the reaction Al(CH3CH(CH2)CH3)2(CH3O)* → Al(CH3CH(CH2)CH3)(CH3O)* + CH3CH(CH2)CH3* on Al-terminated Al3Ta(110) was studied in r2SCAN+rVV10//rev-vdW-DF2 (remark: the same calculation in rev-vdW-DF2 missed its lab check; a bond is so stretched that an adsorbate may be little more than its pieces; the path may not begin at the reactant's pose; the top lies below the separated reactants or products), where its activation barrier from the adsorbed reactant equals 0.13 eV.

Within rev-vdW-DF2, the reaction Ni(iPr-amd)2* → Ni(iPr-amd)* + iPr-amd* on Al/Ni-terminated NiAl(110) (iPr-amd: N,N'-diisopropylacetamidinate) (remark: this method missed its lab check; the barrier may be far too high, as the path may not begin at the reactant's lowest pose; only an estimate, as no saddle converged) is found to have an activation barrier from the adsorbed reactant of 1.00 eV and an energy of the transition state relative to the gas-phase reactant of -1.07 eV.